{"formula": "Li3SbO6H6Cl2 (01-15)", "sg": "R-3m", "xc": "r2SCAN+rVV10", "surface energy γ [J/m2]": 0.41}
{"formula": "Na4Cu6Cd2As4S13", "sg": "I-42m", "case": "(110) surface", "xc": "r²SCAN", "surface energy γ [J/m2]": 0.35}
{"formula": "Ta2ScN2 (01-15)", "sg": "R-3m", "xc": "r²SCAN", "surface energy γ [J/m2]": 1.98}
{"formula": "SnGe7", "sg": "P-43m", "case": "(111) surface", "xc": "r2SCAN+rVV10", "surface energy γ [J/m2]": 1.26}
{"formula": "double perovskite AlSr2SbO6 (210)", "xc": "r²SCAN", "surface energy γ [J/m2]": 1.47}
{"formula": "Pt2Hf3C2 (0001)", "sg": "R-3m", "xc": "r²SCAN", "surface energy γ [J/m2]": 0.99}
{"formula": "Ca2SeS (01-16)", "sg": "P3m1", "case": "alternative termination", "xc": "r2SCAN+rVV10", "remark": "may be polar", "surface energy γ [J/m2]": 0.89}
{"formula": "Ta4Mg3O12F2 (11-21)", "sg": "P3", "xc": "r²SCAN", "surface energy γ [J/m2]": 1.19}